First-principles data

1. CoF3 (space group Cmmm), transition: Néel: r2SCAN+U fit to orders, Monte Carlo antiferromagnetic ordering temperature T_N by total-energy mapping 621 K; vs measured: CoF3 (rhombohedral): Néel temperature 460 K (G-type)
2. tetragonal CrClF₂ (space group #141), transition: Néel: r2SCAN+U fit to orders, Monte Carlo antiferromagnetic ordering temperature T_N by total-energy mapping 77 K
3. rhombohedral Rh₂PtMnSe₆ (space group #148), transition: Néel: r2SCAN+rVV10 fit to orders, Monte Carlo antiferromagnetic ordering temperature T_N by total-energy mapping 77 K
4. cubic MnRbCl₃: r2SCAN+U+rVV10 fit to orders, Monte Carlo antiferromagnetic ordering temperature T_N by total-energy mapping 104 K; vs measured: Néel temperature 112.5 K (cubic, high-pressure phase)
5. cubic Ni₃MgO₄ (space group #221), transition: Néel: r2SCAN+U fit to orders, Monte Carlo antiferromagnetic ordering temperature T_N by total-energy mapping 337 K
6. tetragonal PdMn₂F₆ (space group #136): r2SCAN+U fit to orders, Monte Carlo antiferromagnetic ordering temperature T_N by total-energy mapping 146 K
7. rhombohedral TcMnO₃ (space group #161), transition: Néel: r2SCAN+U+rVV10 fit to orders, Monte Carlo antiferromagnetic ordering temperature T_N by total-energy mapping 460 K
8. orthorhombic MgMn₂B₂O₆ (space group #18), transition: Néel: r2SCAN+U fit to orders, Monte Carlo antiferromagnetic ordering temperature T_N by total-energy mapping 27 K
9. tetragonal CrCsTe (space group #129): r2SCAN+rVV10 fit to orders, Monte Carlo antiferromagnetic ordering temperature T_N by total-energy mapping 417 K
10. CsMo2F7 (space group P4/mmm), transition: Néel: r2SCAN+U fit to orders, Monte Carlo antiferromagnetic ordering temperature T_N by total-energy mapping 145 K
11. CsCo2F7 (space group P4/mmm): r2SCAN+U fit to orders, Monte Carlo antiferromagnetic ordering temperature T_N by total-energy mapping 388 K
12. Cs10Fe2O3Se5 (space group P-3m1), transition: Néel: r2SCAN+rVV10 fit to orders, Monte Carlo antiferromagnetic ordering temperature T_N by total-energy mapping 619 K